hexagonal close-packed Ti, under uniaxial strain of +1.5% in the [0001] direction | PBEsol | DOS within ~0.2 eV of E_F 1.080 states/eV per atom | ⟨v_F⟩ 2.718 10⁵ m/s | strain energy E_s 1.700 meV atom⁻¹ | applied uniaxial stress (σ > 0 for tension) 2.202 GPa
TiPtSi2 (Pmn2_1, no. 31), -0.75% biaxial strain parallel to (001) | PBE | DOS within ~0.2 eV of E_F 0.432 states/eV per atom | strain energy E_s 1.329 meV atom⁻¹ | mean biaxial stress (tension positive) -1.880 GPa
TaCrMoC3 (P3m1, no. 156) | PBEsol | DOS within ~0.2 eV of E_F 0.463 states/eV per atom | spin polarisation near the Fermi level 0.57 % | maximum atom-resolved spin moment 1.367 μB
B2 AuCd (Pm-3m, no. 221), +1% biaxial strain parallel to (110) | WC | DOS within ~0.2 eV of E_F 0.251 states/eV per atom | ⟨v_F⟩ 14.99 10⁵ m/s
AlB2-type HfB2 (P6/mmm) | r2SCAN | DOS within ~0.2 eV of E_F 0.091 states/eV per atom
WMo (Cmmm, no. 65) | r2SCAN | DOS within ~0.2 eV of E_F 0.480 states/eV per atom
NbReS2Se2 (P3m1, no. 156) | optB88-vdW | DOS within ~0.2 eV of E_F 0.785 states/eV per atom
Sr2NbSnO6 (P4/mmm) | PBE | DOS within ~0.2 eV of E_F 0.272 states/eV per atom
TaSnSe4, ultrathin sheet, uniaxially strained by +3% along a shortest lattice vector | r2SCAN | DOS within ~0.2 eV of E_F 0.435 states/eV per atom
SnGe5 (I-4m2) | PBE | DOS within ~0.2 eV of E_F 0.039 states/eV per atom
Co2HfSi2 (I4/mmm, no. 139), under uniaxial strain of +1.6% in the [001] direction | r2SCAN | DOS within ~0.2 eV of E_F 0.402 states/eV per atom
RuPd2Ir3Si3 (Amm2, no. 38) | revTPSS | DOS within ~0.2 eV of E_F 0.704 states/eV per atom